* Y$_{2}$CuAgC in P4/mmm: PET-OMAD-S (machine-learned potential) V/N 18.4 Å^3/atom